## HfO2 [P42/nmc]
SevenNet-l3i5+D3(BJ) (machine-learned potential) results
total-energy difference E − E_P21/c: 46.05 meV/atom